When Li4CuGaSe4 [P21/m] is calculated with a fit to the RPA's screening (on r2SCAN's bands), the inverse screening length is 1.19 Å⁻¹.
When HfWSe4Cl2 [C2] is calculated with a fit to the RPA's screening (on r2SCAN's bands), the inverse screening length is 1.26 Å⁻¹.
We ran a fit to the RPA's screening (on r2SCAN's bands) on Zn4Ti3Ge3O16 [P-1] and found that its inverse screening length is 1.42 Å⁻¹.
We ran a fit to the RPA's screening (on r2SCAN's bands) on Ag3SbSe2S2 [C2] and found that its inverse screening length is 1.23 Å⁻¹.
We ran a fit to the RPA's screening (on r2SCAN's bands) on B14As3P11 [P3m1] and found that its inverse screening length is 1.39 Å⁻¹.
We ran a fit to the RPA's screening (on r2SCAN's bands) on zinc indium telluride [I-4] and found that its inverse screening length is 1.14 Å⁻¹.
When Mg3Be8SnTe12 [P1] is calculated with a fit to the RPA's screening (on r2SCAN's bands), the inverse screening length is 1.17 Å⁻¹.
When rhombohedral BiAlO3 [R3c] is calculated with a fit to the RPA's screening (on r2SCAN's bands), the inverse screening length is 1.42 Å⁻¹.
When BeGa2GeN4 [Pmn21] is calculated with a fit to the RPA's screening (on r2SCAN's bands), the inverse screening length is 1.43 Å⁻¹.
When MgSiSb2 [I-42d] is calculated with a fit to the RPA's screening (on r2SCAN's bands), the inverse screening length is 1.11 Å⁻¹.
We ran a fit to the RPA's screening (on r2SCAN's bands) on WTeS [Pnnm] and found that its inverse screening length is 1.33 Å⁻¹.
We ran a fit to the RPA's screening (on r2SCAN's bands) on BiZn2O3(OH)3 [P21/m] and found that its inverse screening length is 1.36 Å⁻¹.
We ran a fit to the RPA's screening (on r2SCAN's bands) on Sr4GeTe2 [I-42d] and found that its inverse screening length is 1.15 Å⁻¹.
When magnesium pyrosulfate [Pa-3] is calculated with a fit to the RPA's screening (on r2SCAN's bands), the inverse screening length is 1.35 Å⁻¹.
When BaSrMg4N4 [P-3m1] is calculated with a fit to the RPA's screening (on r2SCAN's bands), the inverse screening length is 1.29 Å⁻¹.
When CdBe4Te5 [C2] is calculated with a fit to the RPA's screening (on r2SCAN's bands), the inverse screening length is 1.20 Å⁻¹.